Task: estimate the r2SCAN meta-GGA result for tetragonal Hf3Ir (space group I-42m).
Answer: formation energy from the elements -0.58 eV/atom

Task: estimate the Meep, on r2SCAN+rVV10 result for hexagonal Y6FeSb2 (space group P-62m).
Answer: wire grid polarizer contrast ratio at 248 nm 25.2 dB and optical transmission through the wire-grid polarizer (WGP) at 248 nm 46 %

Task: estimate the r2SCAN+rVV10 result for monoclinic KPb4S5 (space group C2/m).
Answer: formation energy from the elements -0.74 eV/atom

Q: What does r2SCAN, at 300 K with vibrations give for L12 triiron aluminide?
A: The equilibrium volume at room temperature (r2SCAN + phonons) is 12.23 Å³/atom.

When SnSe2 (P-3m1) is measured, the cohesive energy is 3.03 eV per atom (heats of formation). When SnSe2 (trigonal, P-3m1) is measured, the density is 6.01 g/cm³.
Task: estimate the r2SCAN+rVV10 result for SnSe2 (space group P21/c).
Answer: theoretical density 4.60 g/cm3, energy relative to competing phases 86 meV atom⁻¹ and crystal binding energy relative to isolated atoms 3.31 eV/atom

Q: What does r2SCAN+rVV10 give for the hexagonal BaZnPb (0001) surface (space group P6_3/mmc)?
A: The surface energy γ is 0.83 J/m^2.

Task: estimate the r2SCAN meta-GGA result for rhombohedral Zn3Al2Te6 (space group R3).
Answer: calculated VBM–CBM gap 2.07 eV

Task: estimate the r2SCAN+rVV10 result for defect chalcopyrite cadmium indium selenide.
Answer: largest principal value of the r2SCAN BTE lattice thermal conductivity tensor at room temperature 4.23 W m⁻¹ K⁻¹

Q: What does Eliashberg theory (on r2SCAN's linear response, with PBEsol's spin-orbit correction) give for rhombohedral Hf2Nb2C3 (space group R-3m) (spin-orbit: if heavy)?
A: The Tc (iso. Eliashberg, r2SCAN, incl. any SOC correction) is 0.0 K, the anisotropic Migdal–Eliashberg critical temperature Tc (r²SCAN, SOC-corrected where applicable) is 0.0 K, the electron-phonon coupling constant λ is 0.32, the logarithmically averaged phonon energy ħω_log is 33.3 meV, the Sommerfeld coefficient γ (r2SCAN, SOC-corrected where applicable) is 5.18 mJ/(mol K²) and the r2SCAN λ⟨ω²⟩ with spin-orbit correction where applied is 729 meV².

Q: What does r2SCAN+DMFT at 600 K with no U on the anions, paramagnetic, from the conductivity under 0.5 eV give for tetragonal ZrNbN (space group P4/nmm)?
A: The effective plasma frequency ωp from the DMFT optical spectral weight below 0.5 eV is 5.20 eV.

Task: estimate the r2SCAN meta-GGA result for the (110) surface of NbSbO5 (space group C2/c).
Answer: E_vac − E_VBM 9.31 eV

Q: What does r2SCAN, at 300 K with vibrations give for monoclinic Ca2Ge3O8 (space group C2/m)?
A: The equilibrium volume at room temperature (r2SCAN + phonons) is 11.78 Å³/atom.